Computed values

* Sc₂HgSe₂Te₂ (No. 5): DFT (r2SCAN) cell length a 8.678 Å, b 12.21 Å, lattice constant c 6.100 Å, theoretical density 4.956 g/cc, mean NN distance 2.660 Å, angle between the a and c axes of the conventional cell 133.2 degrees